crystal  case  method  remark  result
amorphous SiO2 with a surface OH density of 4.1 nm⁻²  etch step (*O)3SiF + MeOH(g) → (*O)2SiF(OCH3) + *OH (MeOH breaking the Si-O back bond), at the Si that starts bonded to F at 1.58, O at 1.60, O at 1.61 and O at 1.63 Å, whose 1.63 Å bond breaks, 1.45 nm² cell  r2SCAN+rVV10  this method missed its lab check on barriers; one patch of a glass that a learned potential made; one site of one small amorphous model; the reference surface relaxed to a lower form; the surface is metastable, as it has a lower form  forward barrier from the adsorbed state 1.42 eV; barrier height relative to the separated reactants 0.75 eV; reverse barrier height 1.92 eV
otherwise clean Si(001)-2×1  reaction PH* → P* + H* (decomposition of an adsorbed fragment; the group's H moves to a surface Si atom that is two bonds from its site) bridging the two atoms of one dimer (Si and Si), 2.36 nm² cell  r2SCAN+rVV10  this method missed its lab check on barriers; the path was followed in a higher electronic state  activation energy 0.91 eV; activation energy of the reverse reaction 0.96 eV
bare a-HfO2  reaction aniline → NHPh* + H* (by N-H scission), 1.19 nm² cell  optB88-vdW//r2SCAN+rVV10  r2SCAN+rVV10 missed its lab check on barriers; one patch of a glass that a learned potential made  activation energy E_a referenced to the adsorbed state 0.61 eV; TS energy relative to separated reactants -1.47 eV
amorphous Si3N4, surface groups: 4.3 NH2/nm² + 4.3 NH/nm²  reaction [C2H3O2]* + Hf(MeCp)2Me2 → Me* + [C2H3O2]Hf(MeCp)2Me (Hf(MeCp)2Me2 = dimethylbis(methylcyclopentadienyl)hafnium) at a full inhibitor layer of acetic acid (bound by AcOH + NH2* → C2H3O2* + NH3; 4.3 per nm²), less one molecule per cell,, 1.16 nm² cell  HSE06-D3(BJ)//r2SCAN+rVV10  not checked against measurements; crowded by its periodic images; from a constrained structure, not a true saddle; its edge-sharing tetrahedra may be unusually reactive; one patch of a glass that a learned potential made; the slab has a lower form  activation energy E_a referenced to the adsorbed state 1.78 eV
clean Si(001)-(2×1) with a subsurface Ga atom under the reaction site  reaction Si2H6(g) → Si2H5* + H* (dissociative adsorption) at the two atoms of one dimer (bare Si and bare Si), 2.36 nm² cell  r2SCAN+rVV10  this method missed its lab check on barriers  E_a (relative to the adsorbed state) 0.10 eV; transition state energy with respect to the isolated reactants -0.49 eV; activation energy of the reverse reaction 2.04 eV; overall kinetic barrier (largest cumulative energy climb between any state and a later one) 0.10 eV
clean Si0.75Ge0.25(001)-2×1, strained to the lattice of Si (−1.0%)  reaction P (adatom) + Si (top layer) → P (top layer) + Si (adatom) (an adatom's exchange into the top layer), 2.36 nm² cell  HSE06-D3(BJ)//r2SCAN+rVV10  not checked against measurements; its electronic state is in doubt; one random arrangement of the alloy  activation energy 1.18 eV; activation energy of the reverse reaction 0.82 eV; overall kinetic barrier (largest cumulative energy climb between any state and a later one) 1.18 eV
otherwise H-covered 4H-SiC(000-1) with bilayer steps  reaction SiCl2(g) → SiCl2* (addition to dangling bonds; the Si atom bridges the two sites) at two neighbouring atoms of a step's edge (bare Si and bare Si), 2.62 nm² cell  r2SCAN+rVV10  this method missed its lab check on barriers; a spin crossing wasn't calculated; no saddle was found  activation barrier relative to the start of the reaction pathway 0.00 eV
pristine Ir(111) surface  reaction TiCl3* → TiCl2* + Cl* (further dissociation; following TiCl4 → TiCl3* + Cl*; the grafted Ti is bonded to three Ir of the surface), 1.02 nm² cell  RPBE//r2SCAN+rVV10  not checked against measurements  activation energy 0.46 eV; activation energy of the reverse reaction 0.08 eV
pristine W(110)  reaction benzaldehyde → C7H5O* + H* (by C-H scission), 1.13 nm² cell  rev-vdW-DF2//r2SCAN+rVV10  r2SCAN+rVV10 missed its lab check on barriers; a lower path may exist  activation energy E_a referenced to the adsorbed state 0.62 eV; TS energy relative to separated reactants -3.61 eV
amorphous Al2O3 with 7.2 OH per nm²  reaction O-H* + WF6 → O-WF5* + HF at a full inhibitor layer of (dimethylamino)trimethylsilane (bound by SiMe3(NMe2) + H* → SiC3H9* + C2H7N; 2.7 per nm²), 1.11 nm² cell  rev-vdW-DF2//r2SCAN+rVV10  not checked against measurements; one patch of a glass that a learned potential made; the slab has a lower form  activation energy E_a referenced to the adsorbed state 1.48 eV
pristine Mo(110)  reaction aniline → NHPh* + H* (by N-H scission), 1.12 nm² cell  optB88-vdW//r2SCAN+rVV10  r2SCAN+rVV10 missed its lab check on barriers  activation energy E_a referenced to the adsorbed state 0.92 eV; TS energy relative to separated reactants -2.02 eV
amorphous TiO2 with 4.1 OH/nm²  reaction C5H7O2* + H* → Hacac at a full inhibitor layer of acetylacetone (enol) (bound by Hacac + OH* → C5H7O2* + H2O; 2.0 per nm²), 1.46 nm² cell  optB88-vdW//r2SCAN+rVV10  r2SCAN+rVV10 missed its lab check on layers' densities and losses; a higher saddle may lie on the way; one patch of a glass that a learned potential made  activation barrier 0.34 eV
Ge(100)-(2×1), with one OH and one H on each dimer, and every OH on the same side of the row  reaction O-H* + MoO2Cl2 → O-MoO2Cl* + HCl (first ligand exchange), 1.28 nm² cell  HSE06-D3(BJ)//r2SCAN+rVV10 with a ωB97M-V cluster correction  r2SCAN+rVV10 missed its lab check on barriers  E_a (relative to the adsorbed state) 0.74 eV; transition state energy with respect to the isolated reactants -0.59 eV; reverse barrier from the adsorbed products 0.26 eV; effective energy barrier including the desorption step (largest climb from any state to any later state) 0.74 eV
Si0.5Ge0.5(001) 2×1, H-covered, strained to Si, −2.0%  reaction H* + H* → H2(g) (recombinative desorption) at the two atoms of one dimer (Si-H and Ge-H), 2.36 nm² cell  rev-vdW-DF2//r2SCAN+rVV10  r2SCAN+rVV10 missed its lab check on barriers; a higher saddle may lie on the way; one random arrangement of the alloy; other bonds change too; the surface rearranged as it relaxed  activation energy 1.98 eV; reverse barrier from the adsorbed products 0.66 eV
NiO (100) surface, no adsorbates  etch step CF4(g) → CF3 (on 1 Ni and 1 O) + F (on 1 Ni) (CF4 breaking its C-F bond), 1.38 nm² cell  RPBE//r2SCAN+rVV10  not checked against measurements; its electronic state is in doubt; no Hubbard U  activation energy E_a, referenced to the adsorbed state 2.46 eV; TS energy relative to separated reactants 2.73 eV; activation energy of the reverse reaction 2.19 eV; overall barrier height, max(E_j − E_i) for state j after state i 2.73 eV
hydroxylated ZrO2 (monoclinic) (-111), 4.5 bridging OH/nm^2  reaction OH* + MeSO3H → O3SMe* + H2O (surface group's replacement), 1.33 nm² cell  r2SCAN+rVV10  not checked against measurements; no saddle was found; the barrier from the intact adsorbed state is unknown; the product isn't quite the equation's  activation barrier relative to the start of the reaction pathway 0.00 eV; effective energy barrier including the desorption step (largest climb from any state to any later state) 0.22 eV
bare Ru(0001)  reaction Mo(NMe2)4 → Mo(NMe2)3* + NMe2* (Mo(NMe2)4 = tetrakis(dimethylamido)molybdenum), 1.01 nm² cell  r2SCAN+rVV10  this method missed its lab check on barriers; a structure isn't fully relaxed; crowded by its periodic images; the path was followed in a higher electronic state  activation energy E_a referenced to the adsorbed state 0.33 eV; TS energy relative to separated reactants -4.07 eV
pristine Cu(111)  reaction EtI → I* + C2H5* (EtI = iodoethane), 0.88 nm² cell  RPBE//r2SCAN+rVV10  r2SCAN+rVV10 missed its lab check on barriers  activation energy E_a referenced to the adsorbed state 0.33 eV; TS energy relative to separated reactants 0.52 eV
AlN(0001) with three NH2 and one NH3 per four surface Al atoms  reaction N-H* + MoOCl4 → N-MoOCl3* + HCl, 1.00 nm² cell  HSE06-D3(BJ)//r2SCAN+rVV10  r2SCAN+rVV10 missed its lab check on barriers; an electron probably moves on adsorption; its electronic state is in doubt; other bonds change too; the adsorbed molecule is an ion; the polar slab has an unscreened field  activation energy E_a referenced to the adsorbed state 0.69 eV
OH-terminated wz-CoO(0001), 5.7 bridge-bonded OH per nm², a model for cobalt's native oxide  reaction RuCp2 → C10H9Ru* + H* (by C-H scission, and then H2O leaves to the gas, taking the surface's OH with it; RuCp2 = bis(cyclopentadienyl)ruthenium), 1.40 nm² cell  r2SCAN+rVV10  this method missed its lab check on barriers; a higher saddle may lie on the way; an unconfirmed saddle  activation energy E_a referenced to the adsorbed state 0.77 eV; TS energy relative to separated reactants 0.00 eV
otherwise H-passivated Si(001)-2×1 surface  reaction Si2H6(g) → SiH3* + SiH3* (dissociative adsorption; SiH3 goes to the Si atom and SiH3 to the Sn atom) at the two atoms of one dimer (bare Si and bare Sn), 2.36 nm² cell  HSE06-D3(BJ)//r2SCAN+rVV10  r2SCAN+rVV10 missed its lab check on barriers; one fragment hasn't reached its own site  E_a (relative to the adsorbed state) 0.37 eV; transition state energy with respect to the isolated reactants -0.32 eV; overall kinetic barrier (largest cumulative energy climb between any state and a later one) 0.37 eV
H-covered In0.5Ga0.5P(001)-2×2  reaction InCH3(g) + H* → InH(CH3)* (insertion in a surface bond) at a surface P atom, one H on each dimer, 1.28 nm² cell  rev-vdW-DF2//r2SCAN+rVV10  not checked against measurements; one random arrangement of the alloy  E_a (relative to the adsorbed state) 0.72 eV; transition state energy with respect to the isolated reactants -0.02 eV; activation energy of the reverse reaction 0.96 eV
bare C54-TiSi2(001)  reaction MoO2Br2 → MoOBr2* + O*, 1.57 nm² cell  rev-vdW-DF2//r2SCAN+rVV10  r2SCAN+rVV10 missed its lab check on barriers; a higher saddle may lie on the way; includes a rearrangement of the surface; its electronic state is in doubt; other bonds change too; the slab has a lower form  activation energy E_a referenced to the adsorbed state 0.35 eV